Q: What does r2SCAN give for the (10-10) facet of wurtzite boron phosphide (space group P63mc) (11.0 Å film) (remark: doubtful: it includes the strain energy of another functional's geometry)?
A: The surface energy per unit area is 1.6 J m-2.

Task: estimate the PBE result for the (010) facet of SnSi2CGe2 (space group Cm) (7.4 Å film).
Answer: surface energy per unit area 0.7 J m-2

Q: What does PET-OMat-S (machine-learned potential) give for the (100) facet of TaVN (space group P4/nmm) (4.6 Å film)?
A: The surface energy per unit area is 2.7 J m-2.

Q: What does LDA give for the (110) facet of MoSi2-type Cr2Al (6.2 Å film) (remark: doubtful: it includes the strain energy of another functional's geometry)?
A: The surface energy per unit area is 2.7 J m-2.